formula  symmetry  system  functional  result
TiNbRu2Co2  Imm2  +2.25% biaxial strain in the (010) plane  DFT-r2SCAN  longest Ti–neighbour distance in the first coordination sphere 3.021 Å; out-of-plane strain normal to (010) -1.923 %
TiCu2  Cmcm  -0.75% uniaxial deformation along [001]  DFT-r2SCAN  longest Ti–neighbour distance in the first coordination sphere 2.895 Å; ⟨ε_⊥⟩ 0.169 %
TaTiIr10  Pmmm  -  DFT-r2SCAN  longest Ti–neighbour distance in the first coordination sphere 2.752 Å
Hf3TiCr2Si4  Amm2  -  DFT-r2SCAN  longest Ti–neighbour distance in the first coordination sphere 2.666 Å
Ti5CrMn6  Immm  -1.5% uniaxial deformation along [010]  DFT-r2SCAN  longest Ti–neighbour distance in the first coordination sphere 2.946 Å; ⟨ε_⊥⟩ 0.358 %
TiGa2  Cmmm  +1.2% uniaxial deformation along [010]  DFT-r2SCAN  longest Ti–neighbour distance in the first coordination sphere 3.089 Å; ⟨ε_⊥⟩ -0.281 %
BaCdTiSe4  P2_1/m  (100) plane strained biaxially by -1%  DFT-r2SCAN  longest Ti–neighbour distance in the first coordination sphere 2.391 Å; out-of-plane strain normal to (100) 0.783 %
Ti2NbCo4Ge4  Immm  +1.5% biaxial strain in the (010) plane  DFT-r2SCAN  longest Ti–neighbour distance in the first coordination sphere 2.785 Å; out-of-plane strain normal to (010) -1.200 %
Zr2TiRh3  Immm  +1.5% uniaxial deformation along [001]  DFT-r2SCAN  longest Ti–neighbour distance in the first coordination sphere 2.679 Å; ⟨ε_⊥⟩ -0.473 %
Ti2Sn3S5Se5  Cm  (001) plane strained biaxially by +1.5%  r2SCAN+D3(BJ)  longest Ti–neighbour distance in the first coordination sphere 2.737 Å; out-of-plane strain normal to (001) -1.190 %
TiAl2  Pmmn  -0.75% biaxial strain in the (001) plane  DFT-r2SCAN  longest Ti–neighbour distance in the first coordination sphere 3.061 Å; out-of-plane strain normal to (001) 0.441 %
TiNb11  Immm  -  DFT-r2SCAN  longest Ti–neighbour distance in the first coordination sphere 2.871 Å
TiAlO3  Pnma  +1.5% biaxial strain in the (001) plane  DFT-r2SCAN  longest Ti–neighbour distance in the first coordination sphere 2.277 Å; out-of-plane strain normal to (001) -0.890 %
Ti3Ru3IrPt2Sn3  Imm2  -  DFT-r2SCAN  longest Ti–neighbour distance in the first coordination sphere 2.951 Å
TiCoSi  Pnma  -2% uniaxial deformation along [100]  DFT-r2SCAN  longest Ti–neighbour distance in the first coordination sphere 3.245 Å; ⟨ε_⊥⟩ 0.505 %
TiNbMoCu  Pmmm  (001) plane strained biaxially by +1%  DFT-r2SCAN  longest Ti–neighbour distance in the first coordination sphere 3.266 Å; out-of-plane strain normal to (001) -0.934 %